First-principles data

According to r²SCAN, Rb2KTaSe4 in Fddd has an average volume per atom of 39.4 Å³ per atom.
According to r²SCAN, CeB2 in P6/mmm has a mass density of 7.25 g cm⁻³, an E_coh per atom of 5.98 eV per atom and an electronic density of states at the Fermi level N(EF) of 0.61 per eV per atom.